1. (10-10)-oriented CeNiZn surface (P-62m), 5.9 Å thick film: DFT (PBEsol) magnetic moment per atom 0.26 μ_B/atom
2. Ba2Rh5Ge4 (Fmmm): AM05 DOS within ~0.4 eV of EF 0.427 states/eV per atom
3. Ca3MgC6 (Pm): HSE06 hybrid DFT heat of formation -0.06 eV/atom
4. YSi (Cmcm): r2SCAN meta-GGA heat of formation -0.89 eV/atom
5. (110)-oriented ordered Sn0.25Si0.25Ge0.5 surface (Imm2), 7.8 Å film with H-terminated surfaces: TASK ionization potential (IP) 4.94 eV
6. (001)-oriented ScPtAl surface (Pnma), 7.5 Å thick film: r2SCAN meta-GGA DOS within ~0.2 eV of EF 0.557 states/eV per atom
7. wolframite-type indium vanadate (P2/c), aluminum-on-vanadium substitution (Al_V), 1/4 substitution: HSE06 hybrid DFT calculated HOMO-LUMO gap 1.739 eV, cell spin magnetic moment 2 μ_B, maximum local spin moment 0.818 μ_B
8. Fr2BiF6, (10-11) film, thickness t ≈ 8 Å (ordered-cell indices), Cl substitution at the outermost F sites: HISS calculated energy band gap 0.00 eV
9. Ir3RhSn2 (Pmn21): HSE06 hybrid DFT calculated energy band gap 0.00 eV
10. Ca4Au3Zn (Pmm2): r2SCAN meta-GGA mean atomic volume 25.4 A^3/atom
11. (110)-oriented NbRuCu surface (I4mm), 4.6 Å thick film: DFT (PBEsol) surface energy γ 2.19 J/m2
12. ordered Zr2.5Ti0.5Sn (Pm): vdW-DF-cx (remark: doubtful: it includes the strain energy of another functional's geometry) heat of formation -0.36 eV/atom